| Compound | Symmetry | Method | G_VRH [GPa] | Young's modulus (Voigt–Reuss–Hill average) [GPa] | C11 [GPa] | C12 [GPa] | C13 [GPa] | C33 [GPa] |
|---|---|---|---|---|---|---|---|---|
| Ga5AlPAs5 | P3m1, trigonal | SevenNet-0 (machine-learned potential) | 28.80 | 74.92 | 100.8 | 45.64 | 38.35 | 117.4 |